Calculated properties

Ga3InAs2Sb2 subjected to a strain of −2%
functional: VASP (HSE06, coarse mesh)
log10 of the direct electron Auger coefficient Cn: -27.49 cm⁶/s
log10 of the direct hole Auger coefficient Cp: -26.43 cm⁶/s
height of the lowest X or L valley: 0.173 eV

Ga3InSb4
functional: golden rule with model ε(q) on k·p from HSE with spin-orbit coupling, exact exchange interpolated by composition
log10 of the direct electron Auger coefficient Cn: -27.51 cm⁶/s
log10 of the direct hole Auger coefficient Cp: -27.14 cm⁶/s